Formula & Symmetry & Method & Result \\
\hline
F6 Mn1 Ni2 & P4$_2$/mnm, #136 & DFT-PBEsol & D$_{calc}$ 4.61 g/cm³ \\
Cl7 K1 Mo2 & C2, #5 & DFT-HSE06 & calculated band gap 3.22 eV \\